{"compound": "MoSi2-type Ti2Pd", "method": "PBEsol", "density of states N(E) averaged over approximately EF ± 0.4 eV [states/eV per atom]": 0.757}
{"compound": "GeSi5", "space_group": "C222", "system": "neutral H interstitial, 48-atom cell, Si-rich", "method": "HSE06", "remark": "doubtful: it includes the strain energy of another functional's geometry", "formation energy [eV]": 1.86}
{"compound": "BaZnO2(010) slab", "space_group": "Pna21, orthorhombic", "system": "11.0-Å-thick slab", "method": "MS0", "calculated E_gap [eV]": 2.48}
{"compound": "CaPd2GeSi", "space_group": "I4mm, tetragonal", "system": "substitutional Sn impurity at the Si site, 1 in every 5 substituted", "method": "BLYP", "remark": "doubtful: it includes the strain energy of another functional's geometry", "energy of substitution [eV]": 0.40}
{"compound": "Pt4S3Se5", "space_group": "Pm, monoclinic", "system": "atomically thin sheet, N = 2 layers", "method": "r2SCAN+D3(BJ)", "remark": "doubtful", "electron affinity [eV]": 4.60}
{"compound": "NiBiTe", "space_group": "P3m1", "system": "(11-20) surface, 8.0 Å film", "method": "HSE06", "remark": "doubtful: it includes the strain energy of another functional's geometry", "γ_surf [J/m2]": 0.58}
{"compound": "BaPbO3", "space_group": "Imma, orthorhombic", "system": "substitutional N impurity at the O site (5-fold site), 1 in every 18 substituted", "method": "HSE06", "calculated width of the largest electronic gap close to EF [eV]": 0.377, "calculated E_gap (HOMO-LUMO) [eV]": 0.377, "cell spin magnetic moment [μ_B]": 1, "largest single-site spin moment (m_max) [μ_B]": 0.859}
{"compound": "Mg6Rh2Pd", "space_group": "P-3m1, trigonal", "system": "substitutional Ag impurity at the Mg site (next to 3 Mg, 1 Pd and 3 Rh), 1 in every 24 substituted", "method": "PBEsol", "energy of substitution [eV]": 0.39}
{"compound": "HfGeSi2O8", "space_group": "Cmm2", "system": "N substituting for O (next to 1 Ge, 1 Hf and 1 Si), 1 in 16", "method": "r2SCAN", "energy of substitution [eV]": 4.87}
{"compound": "IrRh3Cu3(0001) slab", "space_group": "P63/m, hexagonal", "system": "10.8-Å-thick slab", "method": "HSE06", "density of states N(E) averaged over approximately EF ± 0.2 eV [states/eV per atom]": 0.663}
{"compound": "Mg3NiO4", "space_group": "Cmmm, orthorhombic", "method": "HSE06", "bulk modulus B0 [GPa]": 178}
{"compound": "FeCoPd4Ni10", "space_group": "C2/m, monoclinic", "method": "MVS", "density of states N(E) averaged over approximately EF ± 0.4 eV [states/eV per atom]": 1.136, "spin polarisation of the electronic states near the Fermi level [%]": -73.57, "largest single-site spin moment (m_max) [μ_B]": 3.050}